1. KPuP₂S₇ (P2₁/c): r2SCAN (remark: without LO-TO splitting) highest phonon wavenumber at q = 0 (without LO–TO splitting) 621 cm⁻¹
2. Sr2In2O5 (C2/m): r2SCAN O a-axis RMS displacement at 298 K 0.089 Å, square root of the b-axis mean-square displacement of O at 298 K 0.085 Å, r.m.s. amplitude of thermal vibration of O along the c-axis at T = 298 K 0.087 Å
3. MgP (P4₂/mnm): r2SCAN strongest IR peak position 324 cm⁻¹, maximum IR mode intensity 405 km/mol, combined IR intensity of all vibrational modes 720 km/mol, largest ωLO among the polar modes 380 cm⁻¹
4. Hf₂Ru₃Sb₂ (R3m), valence-band holes: HSE06+SOC largest ratio of power factor to scattering time at 300 K 7.3 ×10¹⁰ W/(m K² s), largest ratio of power factor to scattering time at 600 K 23 ×10¹⁰ W/(m K² s), largest ratio of power factor to scattering time at 900 K 42 ×10¹⁰ W/(m K² s)